FeS [P4/nmm] (at 2 GPa) was studied in LAK (remark: doubtful), where its electronic density of states near the Fermi level (within about 0.2 eV) equals 0.455 states/eV per atom and its avg. Fermi velocity v_F equals 3.682 10⁵ m/s.